DFT results

| formula | case | functional | remark | spin splitting of the conduction band edge (minority minus majority) [eV] |
|---|---|---|---|---|
| Ge-doped InAlP2 (P4̅m2), 6.25% Ge_P, 1.4×10²¹ cm⁻³ | ordered alloy, neutral dopants in a periodic supercell, undoped r2SCAN lattice parameters, without SOC | HSE06 on r2SCAN geometries | not checked against measurements; unreliable, as the coarse k-mesh may polarize the carriers falsely; its carriers are neither clearly free nor bound | 0.023 |